DFT results

Ag₂CdSiTe₂Se₂ (C2), missing silicon atom (VSi) | r²SCAN+rVV10 with HSE06 band edges | charge-state transition level (2+/0) referenced to the VBM 0.35 eV | charge-state transition level (2+/0) under the CBM 0.98 eV | charge-state transition level (−/2−) referenced to the VBM 1.06 eV | charge-state transition level (−/2−) under the CBM 0.27 eV
magnesium aluminum oxide spinel (Fd3̄m), beryllium at the aluminum position (BeAl), growth conditions most conducive to defect formation | r²SCAN with HSE06 band edges | defect formation energy with EF halfway between the VBM and CBM 1.37 eV